{"formula": "Ba7TiB6O18", "sg": "R-3, no. 148", "case": "at 300 K", "xc": "r²SCAN", "phonon frequency below which 50% of the heat is carried for a grain size of 100 nm [cm-1]": 41, "phonon frequency below which 90% of the heat is carried for a grain size of 100 nm [cm-1]": 217}
{"formula": "SnMnY2O6", "sg": "R3, no. 146", "xc": "r2SCAN+U and HSE06", "largest longitudinal component of the piezoelectric stress tensor in any direction [C/m²]": 1.57, "max. longitudinal piezo coefficient d [pC/N]": 10.4, "highest piezoelectric d constant for shear deformation [pC/N]": 8.3, "abs(dh) [pC/N]": 9.4, "piezoelectric voltage constant g33 maximized over crystal orientation [mV m/N]": 70.6, "square of the maximum thickness-mode electromechanical coupling factor [%]": 10.5}
{"formula": "GeSiO4", "sg": "P3_121, no. 152", "xc": "r²SCAN", "εs": 5.2}
{"formula": "InGeTe3", "sg": "R-3", "case": "at 300 K", "xc": "r2SCAN+rVV10", "median phonon MFP for thermal transport [nm]": 35, "median speed of heat-carrying phonons [km s⁻¹]": 1.7, "median relaxation time of heat-carrying phonons [ps]": 18}
{"formula": "MnCaBaTe3", "sg": "Pnma, no. 62", "case": "at 300 K", "xc": "r2SCAN+rVV10", "phonon frequency below which 50% of the heat is carried for a grain size of 100 nm [cm-1]": 37, "phonon frequency below which 90% of the heat is carried for a grain size of 100 nm [cm-1]": 85}
{"formula": "AlKAs2O7", "sg": "P-1, no. 2", "xc": "r²SCAN", "ω_max [cm-1]": 1014, "zone-center wavenumber νLO of the highest longitudinal mode [cm-1]": 1000, "mean phonon frequency [cm-1]": 416, "Debye temperature θD from the average phonon frequency [K]": 799, "largest phonon DOS gap [cm-1]": 110, "zero-point energy correction [meV/atom]": 77.4}
{"formula": "RuBiCaO6", "sg": "P-31c, no. 163", "case": "at 300 K", "xc": "r²SCAN", "upper cut-off frequency enclosing 50% of the integrated spectral thermal conductivity κ(ω) [cm-1]": 54, "upper cut-off frequency enclosing 90% of the integrated spectral thermal conductivity κ(ω) [cm-1]": 141}
{"formula": "BeS", "sg": "R3m, no. 160", "xc": "r²SCAN", "avg. on-site spring constant k of Be [N/m]": 150, "avg. on-site spring constant k of S [N/m]": 197}
{"formula": "BaAg2GeSe3S", "sg": "P1", "case": "holes", "xc": "r2SCAN with spin–orbit coupling", "remark": "The undoped crystal's own electrons and holes change the coefficient by 10 μV/K or more up to 10¹⁹ per cm³ at 900 K, and the second set's often at heavier doping and lower temperature too. Those values hang on the gap, and on giving electrons and holes the same relaxation time. r2SCAN usually makes a gap too narrow. HSE06 gives these bands a gap of 1.13 eV", "Seebeck coefficient at 600 K and a carrier concentration of 1e+18 cm⁻³ [uV/K]": 466, "Seebeck coefficient at 600 K and a carrier concentration of 1e+19 cm⁻³ [uV/K]": 279, "Seebeck coefficient at 600 K and a carrier concentration of 1e+20 cm⁻³ [uV/K]": 112}
{"formula": "Ca2GaSbO6", "sg": "P21/c", "case": "at 300 K", "xc": "r²SCAN", "upper cut-off frequency enclosing 50% of the integrated spectral thermal conductivity κ(ω) [cm-1]": 87, "upper cut-off frequency enclosing 90% of the integrated spectral thermal conductivity κ(ω) [cm-1]": 237}
{"formula": "CrBeCsSe3", "sg": "Cmcm, no. 63", "case": "at 600 K", "xc": "r2SCAN+rVV10", "median phonon MFP for thermal transport [nm]": 5.9, "median speed of heat-carrying phonons [km s⁻¹]": 1.9, "median relaxation time of heat-carrying phonons [ps]": 3.4}
{"formula": "Hg3Bi2S2Cl8", "sg": "C2/m, no. 12", "case": "n-type conduction", "xc": "r2SCAN with spin–orbit coupling", "Seebeck coefficient at 900 K and a carrier concentration of 1e+18 cm⁻³ [uV/K]": -719, "Seebeck coefficient at 900 K and a carrier concentration of 1e+19 cm⁻³ [uV/K]": -521, "Seebeck coefficient at 900 K and a carrier concentration of 1e+20 cm⁻³ [uV/K]": -322, "Seebeck coefficient at 900 K and a carrier concentration of 1e+21 cm⁻³ [uV/K]": -118}
{"formula": "Zn2HgO3", "sg": "Fdd2, no. 43", "xc": "r²SCAN", "avg. on-site spring constant k of Hg [N/m]": 103, "avg. on-site spring constant k of Zn [N/m]": 161, "avg. on-site spring constant k of O [N/m]": 169}
{"formula": "GeSbTe3", "sg": "R3m, no. 160", "xc": "r²SCAN", "critical temperature for superconductivity with Coulomb parameter μ* = 0.10 [K]": 1.2, "critical temperature for superconductivity with Coulomb parameter μ* = 0.16 [K]": 0.42}
{"formula": "RuAg3F8", "sg": "C222, no. 21", "xc": "r²SCAN", "remark": "has imaginary modes; without LO-TO splitting", "ω_max(Γ) [cm-1]": 613}
{"formula": "Sr2V2O7", "sg": "C2/m", "xc": "r²SCAN", "electronic contribution to the dielectric constant": 3.28, "ionic contribution to the dielectric constant": 5.06, "n": 1.81, "birefringence δ": 0.062, "sub-bandgap reflectance": 0.083, "electronic dipole polarizability [Å³ per formula unit]": 18.6}